Simulation summary

a learned potential predicts that silicon yttrium aluminum oxide glass (Y/(Si+Y+Al) = 0.34, Al/(Si+Y+Al) = 0.23) has a density of 3.445 g/cm³, a number density of 74.169 atoms/nm³ and a mean coordination of the cations of 4.935.
r2SCAN+rVV10 gives aluminum silicon magnesium oxide glass (Si/(Al+Si+Mg) = 0.39, Mg/(Al+Si+Mg) = 0.11) (remark: a learned potential made the glass) a harmonic heat capacity (500 K) of 1.00 J/(g K) and a harmonic heat capacity (600 K) of 1.06 J/(g K).
r2SCAN+rVV10 gives tantalum silicon oxide glass (Si/(Ta+Si) = 0.38) (remark: a learned potential made the glass) a density of 5.606 g/cm³, a Young's modulus of 76.404 GPa, a mean coordination of the cations of 4.891, a mean bond length of 1.837 Å and a formation energy of -2.995 eV/atom.
a learned potential gives amorphous Si76Al24 oxynitride with 32% N a density of 2.662 g/cm³, a number density of 79.681 atoms/nm³ and a mean coordination of the cations of 4.047.
r2SCAN+rVV10 gives amorphous Zr21Si10Te69 oxide (remark: a learned potential made the glass) a Cahill-Pohl minimum thermal conductivity at 300 K of 0.66 W/(m K), a Cahill-Pohl minimum thermal conductivity at high temperature of 0.69 W/(m K), a longitudinal speed of sound of 3.62 km/s and a transverse speed of sound of 2.07 km/s.
r2SCAN+rVV10 gives lanthanum lead hafnium bismuth oxide glass (Pb/(La+Pb+Hf+Bi) = 0.19, Hf/(La+Pb+Hf+Bi) = 0.17, Bi/(La+Pb+Hf+Bi) = 0.14) (remark: a learned potential made the glass; this method failed its lab check; its conductivities tend to be low) a Allen-Feldman thermal conductivity at 300 K of 0.593 W/(m K) and a thermal diffusivity at 300 K of 0.290 mm²/s.
r2SCAN+rVV10 predicts that aluminum silicon zirconium oxide glass (Si/(Al+Si+Zr) = 0.38, Zr/(Al+Si+Zr) = 0.12) (remark: a learned potential made the glass; this method failed its lab check; its conductivities tend to be low) has a Allen-Feldman thermal conductivity (600 K) of 1.19 W/(m K).
HSE06 predicts that interstitial C in amorphous Hf2Si2O5N2 (remark: this method missed its lab check in oxides; a learned potential made the glass) has a standard deviation over sites of the vertical level above valence band (charge -1 to -2) of 0.56 eV and a standard deviation over sites of the vertical level above valence band (charge -2 to -1) of 0.56 eV.
r2SCAN+rVV10 predicts that zinc tin aluminum gallium oxide glass (Sn/(Zn+Sn+Al+Ga) = 0.31, Al/(Zn+Sn+Al+Ga) = 0.19, Ga/(Zn+Sn+Al+Ga) = 0.1) (remark: a learned potential made the glass; this method failed its lab check; its conductivities tend to be low) has a Allen-Feldman thermal conductivity (100 K) of 0.437 W/(m K), a Allen-Feldman thermal conductivity (150 K) of 0.586 W/(m K), a Allen-Feldman thermal conductivity (200 K) of 0.689 W/(m K), a Allen-Feldman thermal conductivity (250 K) of 0.762 W/(m K), a Allen-Feldman thermal conductivity (400 K) of 0.877 W/(m K) and a Allen-Feldman thermal conductivity (500 K) of 0.912 W/(m K).
r2SCAN predicts that non-crystalline W<sub>7</sub>C<sub>3</sub> (remark: a learned potential made the glass) has a harmonic heat capacity (500 K) of 0.175 J/(g K) and a harmonic heat capacity (600 K) of 0.179 J/(g K).
r2SCAN+rVV10 gives IGZO glass (Zn:Ga:In = 38:37:25) (remark: a learned potential made the glass) a Cahill-Pohl minimum thermal conductivity at 300 K of 0.91 W/(m K), a Cahill-Pohl minimum thermal conductivity at high temperature of 1.0 W/(m K), a longitudinal speed of sound of 4.96 km/s and a transverse speed of sound of 2.48 km/s.
r2SCAN predicts that amorphous Fe83B12P5 (remark: a learned potential made the glass) has a density of 7.30 g/cm³.